Simulation summary

According to rev-vdW-DF2, orthorhombic silver(II) fluoride (space group Immm) (+3% biaxial strain in the (010) plane) has a density of states within about 0.2 eV of the Fermi level of 0.640 states/eV per atom, a mean Fermi velocity of 1.923 10⁵ m/s, an energy relative to the unstrained cell of 8.700 meV/atom and a mean in-plane stress, positive in tension of 3.251 GPa.
At the HSEsol level, trigonal ZnCdSr2O2S2 (space group P3m1) shows a calculated band gap of 3.18 eV.
At the DFT-PBEsol level, orthorhombic intermetallic TiMo (space group Pmmn) shows a lattice constant a of 3.135 Å, a lattice constant b of 4.428 Å, a lattice constant c of 9.033 Å, a density of 7.619 g/cm³ and a mean distance to the nearest neighbour of 2.655 Å.
According to DFT-PBEsol, tetragonal neptunium cobalt germanide NpCo2Ge2 (space group I4/mmm) has a lowest optical phonon at the zone centre (negative if imaginary) of 112.1 cm⁻¹.
According to DFT-PBEsol, trigonal intermetallic Ti4W5 (space group P-3m1) (+2% biaxial strain in the (10-10) plane, other dimensions held) has a density of states within about 0.2 eV of the Fermi level of 1.380 states/eV per atom, an energy relative to the unstrained cell of 16.80 meV/atom and a mean in-plane stress, positive in tension of 8.243 GPa.
At the SevenNet-0 (machine-learned potential) level, VNi5 (space group Cmmm) (-3% uniaxial strain along [001]) shows an energy relative to the unstrained cell of 3.576 meV/atom and a uniaxial stress, positive in tension of -3.372 GPa.
According to optB88-vdW, tetragonal copper zinc titanium sulfide Cu2ZnTiS4 (space group I-4) has a bulk modulus of 81 GPa.
At the PET-OMat-S (machine-learned potential) level, orthorhombic intermetallic Nb5Ag3 (space group Cmm2) shows a volume of 18.1 Å³ per atom.
According to HSE06+D3(BJ), VReSe4 (space group Cm) (at 4 GPa) has a calculated band gap of 0.00 eV.
According to DFT-PBEsol, rhombohedral zinc chromium aluminum oxide Zn2CrAl3O8 (space group R-3m) has a volume of 9.7 Å³ per atom.
At the rMS-RPBEl level, orthorhombic intermetallic Hf4Fe3Pt (space group Pmmm) (no spin) shows a density of states within about 0.4 eV of the Fermi level of 0.859 states/eV per atom.
At the DFT (r2SCAN) level, Pt2CuZn (space group I4/mmm) shows a density of states within about 0.2 eV of the Fermi level of 0.328 states/eV per atom, a mean Fermi velocity of 8.571 10⁵ m/s, a shear modulus (Hill average) of 61.62 GPa, a Young's modulus (Hill average) of 167.7 GPa, an elastic constant C11 of 274.1 GPa and an elastic constant C12 of 162.5 GPa.
According to DFT (r2SCAN), Cd3Mg4SSe6 (space group Cm) has a density of 4.168 g/cm³, a mean distance to the nearest neighbour of 2.559 Å, a lattice constant a of 14.04 Å, a lattice constant b of 4.233 Å, a lattice constant c of 12.66 Å and a β of the conventional cell of 95.60 °.
According to RS-DDH, rhombohedral magnesium zirconium lead oxide Mg2ZrPbO6 (space group R3) has a calculated smallest direct gap of 4.516 eV.
At the hybrid DFT (HSE06) level, orthorhombic LiKSeO4 (space group Imm2) (Imm2 order) (remark: doubtful: it includes the strain energy of another functional's geometry) shows an energy relative to the F-43m order of 278.9 meV/atom.
According to hybrid DFT (HSE06), Sc2Te3 (space group Fddd) (+2.4% shear strain between [100] and [001]) has a calculated band gap of 0.66 eV.